At the DFT (r2SCAN) level, ordered ZnSi₀.₂₅Ge₀.₇₅N₂ (space group P1) (uniaxial strain ε = +1.2% along [010]) shows an a-axis length of 5.405 angstrom, a lattice parameter b of 5.498 angstrom, a c-axis lattice parameter of 6.313 angstrom, a crystal density of 5.485 g/cc, an average distance from each atom to its closest neighbor of 1.855 angstrom and a shortest bond length from Si to its first coordination sphere of 1.746 angstrom.
According to DFT-PBEsol, InGa3N4 (space group P3m1) (-3% uniaxial strain along [0001]) has an a-axis length of 3.288 angstrom, a c-axis lattice parameter of 10.38 angstrom, a crystal density of 6.489 g/cc, an average distance from each atom to its closest neighbor of 1.945 angstrom, a shortest bond length from In to its first coordination sphere of 2.062 angstrom and a distance from In to its farthest first-shell neighbor of 2.139 angstrom.
At the DFT (LDA) level, WHfO₅ (space group Pmn2₁) (+0.5% equibiaxial strain in (010)) shows an a-axis length of 3.831 angstrom, a lattice parameter b of 3.862 angstrom, a c-axis lattice parameter of 13.19 angstrom, a crystal density of 7.527 g/cc, an average distance from each atom to its closest neighbor of 1.888 angstrom and a shortest bond length from W to its first coordination sphere of 1.780 angstrom.
At the DFT-PBE level, LiAgB2Si2 (space group P-3m1) (at 3 GPa) shows an a-axis length of 3.409 angstrom, a c-axis lattice parameter of 7.792 angstrom, a crystal density of 4.078 g/cc, an average distance from each atom to its closest neighbor of 2.226 angstrom, a shortest bond length from Ag to its first coordination sphere of 2.841 angstrom and a distance from Ag to its farthest first-shell neighbor of 2.916 angstrom.
At the PBE+U level, CrAg₂CaF₇ (space group Ima2) shows an a-axis length of 11.24 angstrom, a lattice parameter b of 7.856 angstrom and a c-axis lattice parameter of 7.913 angstrom.
According to DFT-PBEsol, In2GaSb2Bi (space group Imm2) has an a-axis length of 4.569 angstrom, a lattice parameter b of 4.592 angstrom, a c-axis lattice parameter of 19.25 angstrom, a crystal density of 6.181 g/cc, an average distance from each atom to its closest neighbor of 2.767 angstrom and a shortest bond length from Ga to its first coordination sphere of 2.702 angstrom.
At the DFT-PBEsol level, Pb₂Pd₂Yb (space group I4/mmm) (at 3 GPa) shows an a-axis length of 4.861 angstrom, a c-axis lattice parameter of 9.866 angstrom, a crystal density of 11.40 g/cc, an average distance from each atom to its closest neighbor of 2.810 angstrom, a shortest bond length from Pb to its first coordination sphere of 2.647 angstrom and a distance from Pb to its farthest first-shell neighbor of 2.838 angstrom.
According to rev-vdW-DF2, ordered MoSe₀.₅Te₁.₅ (space group P3m1) (+1.2% equibiaxial strain in (0001)) has an a-axis length of 3.517 angstrom, a c-axis lattice parameter of 13.71 angstrom, a crystal density of 7.389 g/cc, an average distance from each atom to its closest neighbor of 2.680 angstrom, a shortest bond length from Te to its first coordination sphere of 2.727 angstrom and a distance from Te to its farthest first-shell neighbor of 2.738 angstrom.
According to DFT-PBE, eta2-AlCu (space group C2/m) has an a-axis length of 12.10 angstrom, a lattice parameter b of 4.098 angstrom, a c-axis lattice parameter of 6.923 angstrom, a crystal density of 5.329 g/cc, an average distance from each atom to its closest neighbor of 2.472 angstrom and a cell angle beta (conventional cell) of 124.7 deg. As measured, AlCu (C2/m) has a density of 5.31 g/cm³ (η).
At the DFT (LDA) level, TiSi₄C₅ (space group R3m) shows an a-axis length of 3.099 angstrom, a c-axis lattice parameter of 38.50 angstrom, a crystal density of 3.427 g/cc and an average distance from each atom to its closest neighbor of 1.890 angstrom.
According to DFT-PBEsol, hafnium mononitride (space group P6₃/mmc) (at 5 GPa, starting from the NiAs-type structure) has an a-axis length of 3.095 angstrom, a c-axis lattice parameter of 5.575 angstrom, a crystal density of 13.82 g/cc, an average distance from each atom to its closest neighbor of 2.266 angstrom and a shortest interatomic distance involving Hf of 2.266 angstrom. As measured, HfN (cubic, Fm-3m) at ambient pressure has a density of 13.94 g/cm³ (theoretical (X-ray) density).
At the DFT (r2SCAN) level, ordered In₀.₇₅Ga₀.₂₅Se (space group I-42m) shows an a-axis length of 8.132 angstrom, a c-axis lattice parameter of 6.591 angstrom, a crystal density of 5.563 g/cc and an average distance from each atom to its closest neighbor of 2.676 angstrom.
At the DFT-PBE level, wurtzite Si₀.₅Ge₀.₅ (uniaxial strain ε = -4.5% along [11-20]) shows an a-axis length of 3.931 angstrom, a c-axis lattice parameter of 6.534 angstrom, a crystal density of 3.941 g/cc, an average distance from each atom to its closest neighbor of 2.380 angstrom, a shortest bond length from Si to its first coordination sphere of 2.380 angstrom and a distance from Si to its farthest first-shell neighbor of 2.426 angstrom.
According to DFT-PBEsol, In₃P₂Sb (space group P3m1) (+1% equibiaxial strain in (0001)) has an a-axis length of 4.335 angstrom, a c-axis lattice parameter of 10.51 angstrom, a crystal density of 5.128 g/cc, an average distance from each atom to its closest neighbor of 2.588 angstrom, a shortest bond length from P to its first coordination sphere of 2.535 angstrom and a distance from P to its farthest first-shell neighbor of 2.614 angstrom.
At the DFT-PBE level, elpasolite cesium lithium yttrium chloride shows an a-axis length of 10.61 angstrom, a crystal density of 3.191 g/cc and an average distance from each atom to its closest neighbor of 2.869 angstrom. As measured, it has a = 10.479 Å (elpasolite (cubic K2NaAlF6 type), powder X-ray diffraction) and a density of 3.31 g/cm³.
According to DFT-PBE, ordered MgS₀.₅Se₀.₃₇₅Te₀.₁₂₅ (space group P3m1) (+2.25% equibiaxial strain in (0001)) has an a-axis length of 4.267 angstrom, a c-axis lattice parameter of 26.83 angstrom, a crystal density of 2.697 g/cc, an average distance from each atom to its closest neighbor of 2.534 angstrom, a shortest bond length from S to its first coordination sphere of 2.449 angstrom and a distance from S to its farthest first-shell neighbor of 2.556 angstrom.